Calculated properties

crystal & system & functional & remark & Arrhenius activation energy of molecular desorption (400 °C) [eV] & log10 of the prefactor of molecular desorption in s⁻¹ (400 °C) & log10 of the rate constant of molecular desorption in s⁻¹ (250 °C) & log10 of the rate constant of molecular desorption in s⁻¹ (400 °C) \\
\hline
amorphous SiO$_2$ surface bearing 4.1 OH groups per nm² & MoCl5 adsorbed on a full inhibitor layer of 2,2,6,6-tetramethyl-3,5-heptanedione (enol) (bound by Hthd + OH* → C11H19O2* + H2O; 1.4 per nm²), A = 1.45 nm² per cell & transition-state theory on r2SCAN+rVV10 & not checked against measurements; one patch of a glass that a learned potential made; the reference layer relaxed to a lower form; the slab has a lower form; with estimated vibrations & 0.51 & 16.5 & 11.6 & 12.7 \\